Calculated properties

- dissociation of adsorbed CH2CHCCH into adsorbed CH2CHCC and H on Mo(111): harmonic transition-state theory on RPBE//rev-vdW-DF2 log10 of the forward rate constant in s⁻¹ (200 °C) 10.3, log10 of the forward rate constant in s⁻¹ (300 °C) 10.8, log10 of the forward rate constant in s⁻¹ (400 °C) 11.2, log10 of the backward rate constant in s⁻¹ (300 °C, per site at unit coverages) 5.1, log10 of the reaction probability per collision from the gas (300 °C) 0.0
- reaction SiFI2* → SiFI* + I* on Ru/Si-terminated CsCl-type RuSi(110): harmonic transition-state theory on rev-vdW-DF2 (remark: this method missed its lab check on barriers) log10 of the forward rate constant in s⁻¹ (200 °C) 9.5, log10 of the forward rate constant in s⁻¹ (300 °C) 10.1, log10 of the forward rate constant in s⁻¹ (400 °C) 10.5, log10 of the backward rate constant in s⁻¹ (300 °C, per site at unit coverages) 10.6
- the reaction AlH(CH3)2Cl* + Ir(CO)3* → Al(CH3)2Cl* + IrH(CO)3* on Al/Ir-terminated IrAl(110): harmonic transition-state theory on RPBE//rev-vdW-DF2 (remark: a bond is so stretched that an adsorbate may be little more than its pieces) log10 of the forward rate constant in s⁻¹ (200 °C, per site at unit coverages) 1.0, log10 of the forward rate constant in s⁻¹ (300 °C, per site at unit coverages) 3.1, log10 of the forward rate constant in s⁻¹ (400 °C, per site at unit coverages) 4.5
- surface decomposition of MoOCl2* to MoOCl* + Cl* on the Si termination of Mo3Si(110): harmonic transition-state theory on RPBE//rev-vdW-DF2 (remark: the saddle is mainly another motion than the bond's breaking) log10 of the forward rate constant in s⁻¹ (200 °C) 10.6, log10 of the forward rate constant in s⁻¹ (300 °C) 11.0, log10 of the forward rate constant in s⁻¹ (400 °C) 11.2, log10 of the backward rate constant in s⁻¹ (300 °C, per site at unit coverages) 8.5
- the reaction C2H5* → CH3CH* + H* on Co/Si-terminated CoSi2(110): harmonic transition-state theory on optB88-vdW//rev-vdW-DF2 (remark: the same calculation in rev-vdW-DF2 missed its lab check on barriers) log10 of the forward rate constant in s⁻¹ (200 °C) 6.9, log10 of the forward rate constant in s⁻¹ (300 °C) 7.9, log10 of the forward rate constant in s⁻¹ (400 °C) 8.6, log10 of the backward rate constant in s⁻¹ (300 °C, per site at unit coverages) 7.6
- reaction H2* + Br* → HBr* + H* on Al-terminated γ-TiAl(110): harmonic transition-state theory on rev-vdW-DF2 (remark: this method missed its lab check on barriers; only an estimate, as no saddle converged) log10 of the forward rate constant in s⁻¹ (200 °C, per site at unit coverages) -5.1, log10 of the forward rate constant in s⁻¹ (300 °C, per site at unit coverages) -2.3, log10 of the forward rate constant in s⁻¹ (400 °C, per site at unit coverages) -0.4, log10 of the backward rate constant in s⁻¹ (300 °C, per site at unit coverages) 5.4
- CH3* + SiBr* formation from SiBrCH3* on the (210) plane of TiSi with a terminating Si layer (unit cell edges b < c < a): harmonic transition-state theory on optB88-vdW//rev-vdW-DF2 (remark: the same calculation in rev-vdW-DF2 missed its lab check on barriers) log10 of the forward rate constant in s⁻¹ (200 °C) 0.9, log10 of the forward rate constant in s⁻¹ (300 °C) 3.1, log10 of the forward rate constant in s⁻¹ (400 °C) 4.6, log10 of the backward rate constant in s⁻¹ (300 °C, per site at unit coverages) 9.5
- splitting of surface-bound Si2H6 into 2 surface-bound SiH3 fragments on rhodium(111) with a pre-existing silicon coverage of 9.9 atoms per nm², 1.01 nm² cell: harmonic transition-state theory on optB88-vdW//rev-vdW-DF2 (remark: the same calculation in rev-vdW-DF2 missed its lab check on clean surfaces' barriers) log10 of the forward rate constant in s⁻¹ (200 °C) 4.8, log10 of the forward rate constant in s⁻¹ (300 °C) 5.9, log10 of the forward rate constant in s⁻¹ (400 °C) 6.7, log10 of the backward rate constant in s⁻¹ (300 °C, per site at unit coverages) -4.0, log10 of the reaction probability per collision from the gas (300 °C) -5.3
- fragmentation of adsorbed RuH(PF3) into RuH and PF3 adspecies on Al-terminated RuAl(100): harmonic transition-state theory on optB88-vdW//rev-vdW-DF2 (remark: the same calculation in rev-vdW-DF2 missed its lab check on barriers) log10 of the forward rate constant in s⁻¹ (200 °C) -4.3, log10 of the forward rate constant in s⁻¹ (300 °C) -1.2, log10 of the forward rate constant in s⁻¹ (400 °C) 1.0
- dissociation of adsorbed WO2Cl into adsorbed WOCl and O on W(110): harmonic transition-state theory on optB88-vdW//rev-vdW-DF2 (remark: the same calculation in rev-vdW-DF2 missed its lab check on barriers) log10 of the forward rate constant in s⁻¹ (200 °C) 11.4, log10 of the forward rate constant in s⁻¹ (300 °C) 11.7, log10 of the forward rate constant in s⁻¹ (400 °C) 11.9, log10 of the backward rate constant in s⁻¹ (300 °C, per site at unit coverages) 4.6
- surface decomposition of SiBr3Cl* to SiBr3* + Cl* on the Si termination of NbSi2(10-12): harmonic transition-state theory on rev-vdW-DF2 (remark: this method missed its lab check on barriers; the path may rise further; only an estimate, as no saddle converged) log10 of the forward rate constant in s⁻¹ (200 °C) 8.4, log10 of the forward rate constant in s⁻¹ (300 °C) 9.1, log10 of the forward rate constant in s⁻¹ (400 °C) 9.6, log10 of the backward rate constant in s⁻¹ (300 °C, per site at unit coverages) -3.3, log10 of the reaction probability per collision from the gas (300 °C) -3.9
- dissociation of MoO(OH)Cl2* into MoOCl2* and OH* on Mo/N-terminated β-Mo2N(001): harmonic transition-state theory on RPBE//rev-vdW-DF2 log10 of the forward rate constant in s⁻¹ (200 °C) 2.2, log10 of the forward rate constant in s⁻¹ (300 °C) 4.2, log10 of the forward rate constant in s⁻¹ (400 °C) 5.6, log10 of the backward rate constant in s⁻¹ (300 °C, per site at unit coverages) 10.7
- the reaction Ni(Cp)* → Ni(cyclo[CCHCHCHCH])* + H* on Ni/Si-terminated NiSi(010) (axes b < a < c): harmonic transition-state theory on rev-vdW-DF2 (remark: this method missed its lab check on barriers) log10 of the forward rate constant in s⁻¹ (200 °C) -0.1, log10 of the forward rate constant in s⁻¹ (300 °C) 2.3, log10 of the forward rate constant in s⁻¹ (400 °C) 4.0, log10 of the backward rate constant in s⁻¹ (300 °C, per site at unit coverages) 3.2
- elementary step Ta(CH3)3(NH3)Cl2(ad) → Ta(CH3)2(NH3)Cl2(ad) + CH3(ad) on ε-TaN(10-11) terminated by N atoms: harmonic transition-state theory on RPBE//rev-vdW-DF2 (remark: the barrier may be far too high, as the path may not begin at the reactant's lowest pose) log10 of the forward rate constant in s⁻¹ (200 °C) 7.7, log10 of the forward rate constant in s⁻¹ (300 °C) 8.8, log10 of the forward rate constant in s⁻¹ (400 °C) 9.5, log10 of the backward rate constant in s⁻¹ (300 °C, per site at unit coverages) -8.0
- the reaction cyclo[CCHCHCHCH]* → cyclo[CCCHCHCH]* + H* on Al/Co-terminated CoAl(110): harmonic transition-state theory on optB88-vdW//rev-vdW-DF2 (remark: the same calculation in rev-vdW-DF2 missed its lab check on barriers) log10 of the forward rate constant in s⁻¹ (200 °C) 9.5, log10 of the forward rate constant in s⁻¹ (300 °C) 10.2, log10 of the forward rate constant in s⁻¹ (400 °C) 10.7, log10 of the backward rate constant in s⁻¹ (300 °C, per site at unit coverages) 5.0
- reaction Mo(N(CH3)2)4* → Mo(N(CH3)2)3* + N(CH3)2* on Si-terminated tetragonal MoSi2(112) precovered with 6.1 Cl per nm², 1.65 nm² cell: harmonic transition-state theory on r²SCAN+rVV10//rev-vdW-DF2 (remark: the same calculation in rev-vdW-DF2 missed its lab check on clean surfaces' barriers; the surface itself rearranges; includes a transfer of charge that depends on the cell, and is probably overstated; the layer rearranges into a higher form than its reference, and a lower one may exist; the search may have missed a lower arrangement of the layer; may include a further rebuilding of the surface; may be too fast, as any rise to the separated fragments isn't counted) log10 of the forward rate constant in s⁻¹ (200 °C) -13.2, log10 of the forward rate constant in s⁻¹ (300 °C) -9.7, log10 of the forward rate constant in s⁻¹ (400 °C) -7.2
- elementary step CH2C(O)CHC(CH2)O* + * → CH2C(O)CHCO* + CH2* on Ni(111): harmonic transition-state theory on RPBE//rev-vdW-DF2 log10 of the forward rate constant in s⁻¹ (200 °C) 4.3, log10 of the forward rate constant in s⁻¹ (300 °C) 5.9, log10 of the forward rate constant in s⁻¹ (400 °C) 7.1, log10 of the backward rate constant in s⁻¹ (300 °C, per site at unit coverages) 8.0
- reaction SiCl3N(CH3)2* → SiCl2N(CH3)2* + Cl* on Si-terminated ZrSi2(021) (axes c < a < b): harmonic transition-state theory on optB88-vdW//rev-vdW-DF2 (remark: the same calculation in rev-vdW-DF2 missed its lab check on barriers) log10 of the forward rate constant in s⁻¹ (200 °C) 7.3, log10 of the forward rate constant in s⁻¹ (300 °C) 8.1, log10 of the forward rate constant in s⁻¹ (400 °C) 8.8, log10 of the backward rate constant in s⁻¹ (300 °C, per site at unit coverages) -3.6, log10 of the reaction probability per collision from the gas (300 °C) -2.7
- the reaction Al(CH3CH(CH2)CH3)Cl* → AlCl* + CH3CH(CH2)CH3* on Al/Ni-terminated NiAl(110): harmonic transition-state theory on RPBE//rev-vdW-DF2 log10 of the forward rate constant in s⁻¹ (200 °C) 2.4, log10 of the forward rate constant in s⁻¹ (300 °C) 4.1, log10 of the forward rate constant in s⁻¹ (400 °C) 5.3, log10 of the backward rate constant in s⁻¹ (300 °C, per site at unit coverages) 9.6
- the reaction CH2* → CH* + H* on Si-terminated IrSi(011) (axes b < a < c): harmonic transition-state theory on rev-vdW-DF2 (remark: this method missed its lab check on barriers) log10 of the forward rate constant in s⁻¹ (200 °C) 1.6, log10 of the forward rate constant in s⁻¹ (300 °C) 3.6, log10 of the forward rate constant in s⁻¹ (400 °C) 5.0, log10 of the backward rate constant in s⁻¹ (300 °C, per site at unit coverages) 9.1
- reaction CH3C(CH2)CH2* → tmm* + H* on Si-terminated tetragonal WSi2(112), tmm: trimethylenemethane: harmonic transition-state theory on r²SCAN+rVV10//rev-vdW-DF2 (remark: the same calculation in rev-vdW-DF2 missed its lab check on barriers) log10 of the forward rate constant in s⁻¹ (200 °C) 2.7, log10 of the forward rate constant in s⁻¹ (300 °C) 4.5, log10 of the forward rate constant in s⁻¹ (400 °C) 5.8, log10 of the backward rate constant in s⁻¹ (300 °C, per site at unit coverages) 0.8
- CCHCH(O)CHCCC* → CCHCH(O)CHCC* + C* on Ru(10-11): harmonic transition-state theory on RPBE//rev-vdW-DF2 log10 of the forward rate constant in s⁻¹ (200 °C) -1.2, log10 of the forward rate constant in s⁻¹ (300 °C) 1.4, log10 of the forward rate constant in s⁻¹ (400 °C) 3.2, log10 of the backward rate constant in s⁻¹ (300 °C, per site at unit coverages) -5.8
- elementary step CH2NH2* → CH2* + NH2* over the Si termination of C49-TiSi2(021) indexed with a < c < b: harmonic transition-state theory on rev-vdW-DF2 (remark: this method missed its lab check on barriers) log10 of the forward rate constant in s⁻¹ (200 °C) -2.0, log10 of the forward rate constant in s⁻¹ (300 °C) 0.7, log10 of the forward rate constant in s⁻¹ (400 °C) 2.6, log10 of the backward rate constant in s⁻¹ (300 °C, per site at unit coverages) -7.5
- CH2C(O)CHC(CH2)O* → CH2CCHC(CH2)O* + O* on the Sc/Si-terminated ScSi(010) surface (lattice constants c < a < b): harmonic transition-state theory on r²SCAN+rVV10//rev-vdW-DF2 (remark: the same calculation in rev-vdW-DF2 missed its lab check on barriers) log10 of the forward rate constant in s⁻¹ (200 °C) -6.0, log10 of the forward rate constant in s⁻¹ (300 °C) -2.7, log10 of the forward rate constant in s⁻¹ (400 °C) -0.4
- surface decomposition of CH3OH* to CH2OH* + H* on the Al termination of Al3Ti(110): harmonic transition-state theory on RPBE//rev-vdW-DF2 log10 of the forward rate constant in s⁻¹ (200 °C) -5.5, log10 of the forward rate constant in s⁻¹ (300 °C) -2.4, log10 of the forward rate constant in s⁻¹ (400 °C) -0.2, log10 of the reaction probability per collision from the gas (300 °C) -16.7
- the reaction CH3CNCH3* → CH3CNCH2* + H* on Al/Rh-terminated RhAl(110): harmonic transition-state theory on optB88-vdW//rev-vdW-DF2 (remark: the same calculation in rev-vdW-DF2 missed its lab check on barriers) log10 of the forward rate constant in s⁻¹ (200 °C) -0.7, log10 of the forward rate constant in s⁻¹ (300 °C) 1.6, log10 of the forward rate constant in s⁻¹ (400 °C) 3.2, log10 of the backward rate constant in s⁻¹ (300 °C, per site at unit coverages) 7.0
- the reaction Sc(cyclo[CCHCHCHCH])* → Sc* + cyclo[CCHCHCHCH]* on Al/Sc-terminated Al3Sc(111) precovered with 10.3 N per nm², 1.16 nm² cell: harmonic transition-state theory on r²SCAN+rVV10//rev-vdW-DF2 (remark: the same calculation in rev-vdW-DF2 missed its lab check on clean surfaces' barriers; the surface itself rearranges; the layer rearranges into a higher form than its reference, and a lower one may exist; the barrier may be far too high, as the path may not begin at the reactant's lowest pose; the saddle has no imaginary mode on a rigid slab; may include a further rebuilding of the surface) log10 of the forward rate constant in s⁻¹ (200 °C) 0.6, log10 of the forward rate constant in s⁻¹ (300 °C) 2.7, log10 of the forward rate constant in s⁻¹ (400 °C) 4.2
- PtCl2(CO)* -> PtCl(CO)* + Cl* on PtSi(011) with Si termination, in the b < a < c setting: harmonic transition-state theory on rev-vdW-DF2 (remark: this method missed its lab check on barriers; the saddle is mainly another motion than the bond's breaking; further bonds break past the saddle) log10 of the forward rate constant in s⁻¹ (200 °C) 12.2, log10 of the forward rate constant in s⁻¹ (300 °C) 12.2, log10 of the forward rate constant in s⁻¹ (400 °C) 12.3, log10 of the backward rate constant in s⁻¹ (300 °C, per site at unit coverages) 1.1
- elementary step CH3NH* + * → CH3* + NH* on Ir(111): harmonic transition-state theory on r²SCAN+rVV10//rev-vdW-DF2 (remark: the same calculation in rev-vdW-DF2 missed its lab check on barriers) log10 of the forward rate constant in s⁻¹ (200 °C) -4.4, log10 of the forward rate constant in s⁻¹ (300 °C) -1.3, log10 of the forward rate constant in s⁻¹ (400 °C) 0.9, log10 of the backward rate constant in s⁻¹ (300 °C, per site at unit coverages) -5.9
- surface reaction CH2C(CH2)NH* → CH2C(CH2)N* + H* on the Ni-terminated δ-Ni2Si(100) surface (axes b < a < c): harmonic transition-state theory on r²SCAN+rVV10//rev-vdW-DF2 (remark: the same calculation in rev-vdW-DF2 missed its lab check on barriers) log10 of the forward rate constant in s⁻¹ (200 °C) 2.2, log10 of the forward rate constant in s⁻¹ (300 °C) 4.1, log10 of the forward rate constant in s⁻¹ (400 °C) 5.4, log10 of the backward rate constant in s⁻¹ (300 °C, per site at unit coverages) 4.6
- the reaction NO* → N* + O* on Co(0001): harmonic transition-state theory on RPBE//rev-vdW-DF2 log10 of the forward rate constant in s⁻¹ (200 °C) 0.2, log10 of the forward rate constant in s⁻¹ (300 °C) 2.4, log10 of the forward rate constant in s⁻¹ (400 °C) 3.9, log10 of the backward rate constant in s⁻¹ (300 °C, per site at unit coverages) -7.9
- reaction Cu(hfac)* + H* → Cu* + Hhfac* on Al-terminated θ-CuAl2(001), Hhfac: hexafluoroacetylacetone (enol), hfac: hexafluoroacetylacetonate: harmonic transition-state theory on rev-vdW-DF2 (remark: this method missed its lab check on barriers; a lower path, on which other bonds change too, may exist) log10 of the forward rate constant in s⁻¹ (200 °C, per site at unit coverages) -3.3, log10 of the forward rate constant in s⁻¹ (300 °C, per site at unit coverages) -0.4, log10 of the forward rate constant in s⁻¹ (400 °C, per site at unit coverages) 1.6